r2SCAN+SOC gives a (110) slab of fluorite PaO2 (7.6-Å-thick slab) an electronic density of states near the Fermi level (within about 0.2 eV) of 1.194 states/eV per atom.
r²SCAN predicts that a (100) slab of Sc4AsSe3 (space group I4/mmm) (5.4-Å-thick slab) has an average nearest-neighbor distance ⟨d_NN⟩ of 2.705 Å, a film thickness measured between the outermost atomic centers of 3.212 Å and a smallest interatomic separation of 2.677 Å.
PET-MAD-S 1.6 (machine-learned potential) predicts that CdSn2S3 (space group Imm2) (remark: doubtful: it includes the strain energy of another functional's geometry) has a ΔH_f of -0.53 eV/atom.
r²SCAN gives TiV3Mo8 (space group P-4m2) a calculated band gap of 0.00 eV.
PBEsol gives Ba4ZnCd3O4S4 (space group Cm) a V/N of 22.7 Å³/atom.
HSE06 gives a (11-20) slab of Y4InSnC2 (space group P-6m2) (7.1-Å-thick slab) a calculated band gap of 0.00 eV.
HSE03 predicts that ScGeBiTe4 (space group R3m) has a calculated minimum direct energy gap of 1.105 eV.
r²SCAN gives the neutral Sn vacancy (next to 4 S and 2 Te) in HfSnS2Te2 (space group Cm) (36-atom simulation cell, with respect to the elemental phases) (remark: doubtful: a reported test of magnetic order or of stability may not show what is said of it) a defect formation energy of 1.74 eV.
HISS predicts that Zr3Mn8Ga (space group P3m1) has an electronic density of states near the Fermi level (within about 0.4 eV) of 0.352 states/eV per atom, a spin polarization P close to the Fermi level of -8.36 % and a largest atomic spin magnetic moment of 3.674 Bohr magnetons.
MACE-MPA-0 (machine-learned potential) gives neutral interstitial K in rock-salt KH (32-atom cell, H-rich growth conditions) a defect formation energy of 1.91 eV.
r²SCAN predicts that a Sn dopant on an Al site (next to 3 As and 1 Sb) in In4Al3As4Sb3 (space group Cm) (on 1 of 9 sublattice sites) has a calculated E_LUMO − E_HOMO of 0.000 eV.
LDA gives a (11-20) slab of SrAg2Zn (space group R3m) (4.5-Å-thick slab) an electronic density of states near the Fermi level (within about 0.2 eV) of 0.342 states/eV per atom.
LDA predicts that CdMg3Zn2Te6 (space group Cm) has a CBM effective mass of 0.12 m_e.
PBEsol predicts that a neutral N interstitial in YHf2Zr3N6 (space group P-1) (36-atom cell) has an electronic density of states near the Fermi level (within about 0.4 eV) of 0.264 states/eV per atom.
HSE06 gives the (100) surface of CaO2 (space group Pna21) (14.0 Å film) a calculated minimum direct energy gap of 3.905 eV.
PBEsol predicts that V6CuP (space group P3) has a V/N of 12.3 Å³/atom.
HSE12 predicts that a (010) slab of CaAgSb (space group Pnma) (9.1-Å-thick slab) (remark: doubtful: the k-points may have missed a band edge, or a crossing of bands) has a calculated band gap of 1.04 eV.
rVV10 gives Ru2Cl5I (space group Amm2) an electronic density of states near the Fermi level (within about 0.4 eV) of 0.736 states/eV per atom.
HSE06 gives a neutral Ga vacancy (site 1 of 2) in MgGa2Se2Te2 (space group P1) (35-atom cell) a calculated largest energy gap near the Fermi level of 1.186 eV, a calculated E_LUMO − E_HOMO of 1.186 eV, a total spin magnetic moment of the cell of 1 Bohr magnetons and a largest atomic spin magnetic moment of 0.323 Bohr magnetons.
LDA gives Rb2ZrBr3Cl3 (space group Fmm2) a directionally averaged hole effective mass (harmonic mean) of 0.826 m_e.
PBEsol predicts that a S dopant on a Sb site (site 4 of 6) in In5AlSb6 (space group P3m1) (on 1 of 18 sublattice sites) (remark: doubtful) has a substitution energy of -0.05 eV.
PBEsol gives an Au dopant on a Pt site (next to 11 Fe and 1 Mn) in MnFe8Pt3 (space group P2/m) (on 1 of 6 sublattice sites) (remark: not the ground state) a substitution energy of 0.72 eV.
vdW-DF3-opt1 predicts that a (10-10) film of Ni6Zn2Ge (thickness ≈ 12 Å, indices referred to the ordered cell, Au substituted for the outermost Ni) has a WF of 5.32 eV.
MACE-MPA-0+D3(BJ) (machine-learned potential) gives the neutral Br vacancy (site 6 of 6) in CsAg3Br6 (space group P1) (30-atom simulation cell, with respect to the elemental phases) a defect formation energy of 0.55 eV.